Computed values

1. CsCeHgS3 (Cmcm, no. 63): r²SCAN+rVV10 shifted to the HSE06 gap refractive index at 589 nm (along a) 2.16, refractive index at 589 nm (along b) 2.06, refractive index at 589 nm (along c) 2.22